Calculated properties

cubic NiSi$_2$ [Fm$\bar{3}$m], Ru solute, element-rich limits at μ$_i$ = μ$_i$(pure element) or where a vacancy formation energy reaches zero, other compounds neglected / r2SCAN meta-GGA (remark: this method missed its lab check; this route is in doubt) / activation energy for Ni-vacancy-mediated diffusion at equilibrium under Ni-rich conditions, referenced to the most stable site: 6.00 eV / equilibrium E$_a$ for Ni-vacancy-assisted diffusion from the ground-state site, Si-rich: 5.67 eV
bare TiO$_2$ rutile (110) surface, F atom (in F4Mo; bonded to Mo; F-Mo 1.85 Å; one of 2 alike) of reacted MoF6 (split into F4MoO (with O from the slab, on O and Ti) and 2 × F (on Ti)), surface concentration Γ = 0.87 nm⁻² / r²SCAN ΔSCF on r²SCAN+rVV10 geometries (remark: not checked against measurements; other products may be lower) / F 1s core-electron binding energy shift (ΔCEBE) relative to F bound to Mo in an isolated MoF$_6$ molecule: -3.05 eV / initial-state contribution to the fluorine 1s chemical shift from fluorine bonded to molybdenum in MoF$_6$ vapour: -1.69 eV / F 1s core-level shift minus its initial-state part, relative to F bonded to Mo in gas-phase MoF$_6$: -1.36 eV
Ga$_2$O$_3$ in the amorphous phase, Ga atom (bonded to 4 O; 3.24 Å from the defect) at an O vacancy holding one H (charge -1; as H on metal; the missing O was bonded to 3 Ga; nearest metals Ga at 1.6 Å, Ga at 1.9 Å, Ga at 2.1 Å, Ga at 3.2 Å and Ga at 3.4 Å) / HSE06 on r²SCAN geometries (remark: such values missed their lab check; a learned potential made the glass; metals trap two of the electrons) / ⁷¹Ga quadrupolar coupling constant C_Q: -17.1 MHz
4H-SiC, complex formed by a carbon antisite on the silicon site and a germanium-for-silicon substitution, 4H polytype, charge 0, on the Si site with 4 C at 1.89 to 1.90 Å and the Si site with 4 C at 1.88 to 1.89 Å, atom: C with 4 C at 1.65 to 1.68 Å, part of the defect / r2SCAN meta-GGA / ground-state partial charge on carbon from Bader analysis: 0.10 e
cubic BAs, copper-for-boron substitution, charge -2, atom: B with 4 As at 2.05 to 2.08 Å, 3.4 Å from the defect / r²SCAN ΔSCF (remark: such values missed their lab check, which had only other elements; one k-point can split like atoms by about 0.3 eV) / B 1s core-level binding energy shift from the defect-free crystal: -0.89 eV / initial-state B 1s binding-energy shift with respect to the pristine crystal: -0.88 eV / final-state relaxation contribution to the B 1s BE shift from the perfect-lattice value: -0.01 eV
Ge_Ga substituent at a Ga dangling-bond site with three N back-bonds near the SiO$_2$/polar-GaN interfaces, 0.6 Å from the SiO$_2$/Ga-face GaN(0001) interface (interface 1), on the GaN side / HSE06 hybrid DFT (remark: one site in one model) / net spin moment, q = -1: 1 μB / length of the shortest bond formed by the Ge atom, with N, charge state -1: 2.007 Å / intrinsic atomic orbital (IAO) partial charge of Ge in charge state -1: 0.64 e / highest Hirshfeld atomic spin density, on Ga, q = -1: 0.51 μB
Cl adatom on CO-precovered, Si-terminated Mo$_3$Si(110) (3.0 CO per nm²), supercell area of 1.35 nm² / RPBE//rev-vdW-DF2 (remark: the same calculation in rev-vdW-DF2 missed its lab check on clean surfaces) / E$_{ads}$ (negative if bound): -2.88 eV / adsorption energy difference from the bare surface (positive if weaker): 0.00 eV
reaction Al(dmap)Cl* → Al(dmap)* + Cl* on Al-terminated Ni2Al3(10-11), dmap: 1-dimethylamino-2-propoxide / rev-vdW-DF2 (remark: this method puts whole depositions too far uphill) / reaction energy for separately adsorbed reactants and products: 0.02 eV